Computed values

Crystal; Space group; Case; Theory; Remark; Density of states within about 0.4 eV of the Fermi level [states/eV per atom]
AgInSn; F-43m, #216; cadmium-for-indium substitution (Cd(In)), 1 in 8; HSE; doubtful; 0.326